Task: estimate the transition-state theory on r2SCAN+rVV10 result for the reaction Si-O + HF → Si-F + H-O of one molecule with one Si-O bond in amorphous-phase La2Si2O7 (one bond chosen as representative, 1.66 Å long, coordination 4 O at the attacked Si and 2 Si at the leaving O, angle at that O 118°) (remark: not checked against measurements; a learned potential made the glass; other bonds change too; the search is unsure in glasses with a metal; the highest of 2 saddles; rough, as the saddle's unstable mode wasn't resolved; the attacked bond doesn't fully break; no tunnelling or back reaction).
Answer: reaction rate per bond at 400 °C in equilibrium with a gas reservoir at 1 bar (log10 of the value in s⁻¹) 0.8 and reaction rate per bond at 900 °C in equilibrium with a gas reservoir at 1 bar (log10 of the value in s⁻¹) 2.8

Q: What does transition-state theory on r2SCAN+rVV10 give for the reaction Na-O + NH3 → Na-NH2 + H-O of one molecule with one Na-O bond in amorphous-phase Na2Si2O5 (single Na–O bond (2.2 Å) chosen for low TS and product energies, attacked Na with 3 O neighbours, leaving O with 1 Si and 2 Na neighbours at angles of 87° and 145° to the bond) (remark: not checked against measurements; a learned potential made the glass; other bonds change too; may be several orders of magnitude too high; the search is unsure in glasses with a metal; includes a lasting rearrangement of the glass; no tunnelling or back reaction)?
A: The reaction rate per bond at 25 °C in equilibrium with a gas reservoir at 1 bar (log10 of the value in s⁻¹) is -2.4.